Calculated properties

Crystal, Case, Theory, Remark, "Binding energy of occupied level 13 counted down from the HOMO, degenerate levels counted once [eV]", "Binding energy of occupied level 14 counted down from the HOMO, degenerate levels counted once [eV]", "Binding energy of occupied level 15 counted down from the HOMO, degenerate levels counted once [eV]", "Binding energy of occupied level 16 counted down from the HOMO, degenerate levels counted once [eV]", "Binding energy of occupied level 17 counted down from the HOMO, degenerate levels counted once [eV]", "Binding energy of occupied level 18 counted down from the HOMO, degenerate levels counted once [eV]"
gaseous Cu(acac)(PH3), name: (acetylacetonato)(phosphine)copper, G0W0@ωB97X-D3(BJ)//ωB97X-D3(BJ), not checked against measurements, 14.0, 14.6, 14.7, 15.5, 15.7, 16.9